| formula | symmetry | method | remark | E_form [eV/atom] |
|---|---|---|---|---|
| Mg4TaNbN6 | C2 | optB88-vdW | - | -1.30 |
| Nb3Mo3Al2C4 | P3m1 | r2SCAN | - | -0.31 |
| CaPdH2 | R-3m | PET-OMat-S (machine-learned potential) | - | -0.50 |
| SrPt2Al9 | P6/mmm | MACE-MPA-0 (machine-learned potential) | - | -0.49 |
| BaLa | Cmmm | r2SCAN | - | 0.21 |
| La3Tl2Ga | P-3m1 | r2SCAN | - | -0.55 |
| KNa2Sb | Fm-3m | AM05 | - | -0.39 |
| ordered YW0.5Mo0.5 | P4mm | PBEsol | - | 0.20 |
| InAl3P2As2 | Cm | LDA | doubtful: it includes the strain energy of another functional's geometry | -0.44 |
| TaZrMoP3 | R3 | TM | - | -1.00 |
| IrRh3 | P-6m2 | PBEsol | - | 0.04 |
| LaInGe2 | P-3m1 | PBEsol | - | -0.52 |
| Sc2GaP | Cmcm | optPBE-vdW | - | -1.08 |
| SrLaIr2P2 | P-3m1 | HSE06 | - | -1.09 |
| YSi2TaSe8 | I-4m2 | r²SCAN+D3(BJ) | - | -0.74 |
| Cs2CdSnI6 | Fm-3m | WC | - | -1.23 |
| ScZr2Si | I-4m2 | r2SCAN | - | -0.34 |
| Cs2PbCl5Br | I4mm | PET-OMat-S+D3(BJ) (machine-learned potential) | - | -1.61 |
| TiRhAs | F-43m | OFR2 | - | -0.95 |
| WHfTaC3 | Imm2 | r2SCAN | - | -0.58 |
| CsBiTe2 | R-3m | r2SCAN | - | -0.74 |
| CaIrRuGe2 | I-4m2 | RPA@r²SCAN | - | -0.58 |
| Sr4Bi2O | I4mm | SevenNet-l3i5 (machine-learned potential) | - | -1.48 |
| CdZn2S3 | Cmc2_1 | r2SCAN | - | -0.92 |